Simulation summary

At the r²SCAN level, Ag at the Σ7 (0001) twist grain boundary in hcp Ru (0.75 solute atoms per nm²) (remark: this method missed its lab check) shows an energy change on moving the solute from its most stable bulk Ru site to the most stable segregation site (negative if bound) of -0.76 eV.